Calculated properties

Within PET-OMat-S (machine-learned potential), Ag3PTe2S2 (space group Pc) is found to have a V/N of 27.4 Å3/atom.